Computed values

[GGA-PBEsol] Ti5Zn2Ga5 in C2/m, Ta substituting for Ti (next to 6 Ga, 2 Ti and 4 Zn), 6.67% Ta: near-Fermi-level density of states (DOS, window half-width ≈ 0.4 eV) = 0.600 states/eV per atom
[HSE06+D3(BJ)] HfZrTaSe6 in R3, sheet, 1 layer: calculated energy band gap = 0.00 eV
[SevenNet-0 (machine-learned potential)] Ba3CaF8 in I4/mmm, #139, neutral calcium antisite on the barium site (site 1 of 2), 24-atom host supercell, chemical potentials taken from the elemental phases: defect formation energy = 0.45 eV
[GGA-PBEsol] Pb5Se4Te in Immm, #71 (remark: doubtful: the gap is so narrow that the bands may be inverted): direction-averaged hole mass m_h (harmonic mean) = 0.115 mₑ
[GGA-PBEsol] YNi2Zn in Pmma, #51: calculated energy band gap = 0.00 eV
[r²SCAN] InAuNiSn(010) in C2/m, #12, thickness t = 4.1 Å: surface energy σ = 0.94 J m⁻²
[MACE-MPA-0 (machine-learned potential)] SrCa4Au2 in P21/m, (100) surface, 7.6 Å film: surface energy σ = 0.46 J m⁻²
[PET-MAD-S 1.6 (machine-learned potential)] BaAuAgGe2 in I-4m2: polycrystalline shear modulus in the Voigt-Reuss-Hill approximation = 32.73 GPa, isotropic Young's modulus in the Voigt–Reuss–Hill (VRH) scheme = 84.45 GPa, elastic constant C11 = 109.3 GPa, elastic constant C12 = 33.44 GPa, elastic constant C13 = 54.16 GPa, elastic constant C33 = 103.4 GPa
[PBEsol+DMFT] ZrCo2P2, (100) film, roughly 7 angstroms thick, using the ordered phase's crystallographic axes, outermost cobalt atoms replaced by manganese: calculated energy band gap = 0.00 eV
[GGA-PBEsol] Pd3AsSe in C2/m, #12: unit cell dimension a = 15.48 Å, unit-cell edge length b = 3.515 Å, c lattice constant = 6.452 Å, ρ_calc = 9.029 g/cm³, average distance from each atom to its closest neighbor = 2.451 Å, interaxial angle β in the conventional cell = 97.35 °
[HSE] Y8GaGe3Te4 in R-3m, #166, substitutional tin impurity at the germanium site, site fraction 1/6: near-Fermi-level density of states (DOS, window half-width ≈ 0.4 eV) = 0.313 states/eV per atom
[GGA-PBEsol] TaMn2S6, sheet: near-Fermi-level density of states (DOS, window half-width ≈ 0.4 eV) = 0.390 states/eV per atom, spin polarization near E_F = -50.49 %, largest single-site spin moment (m_max) = 2.418 μ_B
[r²SCAN] CsFeMo2O8 in P-3, #147 (remark: not the ground state): unit cell dimension a = 5.718 Å, c lattice constant = 7.997 Å
[HSE] Pb6S2SeTe3 in C2/m, (010) surface, 19.7 Å film: E_vac − E_VBM = 4.78 eV
[HSEsol] ScInS2(11-20) in P63/mmc, #194, thickness t = 5.5 Å (remark: doubtful: it includes the strain energy of another functional's geometry): surface energy σ = 0.74 J m⁻²
[r²SCAN] Ta5AlSi2 in Fmmm, #69, substitutional tin impurity at the aluminum site, site fraction 1/4: unit cell dimension a = 9.363 Å, unit-cell edge length b = 9.364 Å, c lattice constant = 11.94 Å, ⟨d⟩ from the doped site to its 10 NNs = 2.855 Å, ΔV_atom/V_atom = 0.954 %
[GGA-PBEsol] KNaZnSe2(001) in C2/c, #15, thickness t = 8.1 Å: surface energy σ = 0.29 J m⁻²
[optPBE-vdW] HfSn2PtS8 in P3m1, #156, neutral tin antisite on the sulfur site (site 7 of 8), 36-atom host supercell, chemical potentials taken from the elemental phases (remark: doubtful: it includes the strain energy of another functional's geometry): defect formation energy = 1.52 eV
[r²SCAN] Zr6CuTe2 in P31m, #157, substitutional sulfur impurity at the tellurium site, site fraction 1/12: near-Fermi-level density of states (DOS, window half-width ≈ 0.4 eV) = 0.613 states/eV per atom
[vdW-DF3-opt2] ScTlGeBr6 in P312, #149, substitutional indium impurity at the thallium site, site fraction 1/6 (remark: doubtful: it includes the strain energy of another functional's geometry): substitutional energy = 0.32 eV
[AM05] HfTaNb in P3m1, #156, substitutional zirconium impurity at the niobium site, site fraction 1/9 (remark: doubtful: it includes the strain energy of another functional's geometry): substitutional energy = 0.27 eV
[rev-vdW-DF2] 1T-SiTe2 in P-3m1 (remark: doubtful): near-Fermi-level density of states (DOS, window half-width ≈ 0.4 eV) = 0.415 states/eV per atom
[HISS] beta-HCoO2(11-20), thickness t = 11.4 Å: largest single-site spin moment (m_max) = 3.002 μ_B
[r²SCAN] VNbO4 in Pmma, #51, neutral oxygen self-interstitial, 24-atom host supercell, chemical potentials taken from the elemental phases: defect formation energy = -1.53 eV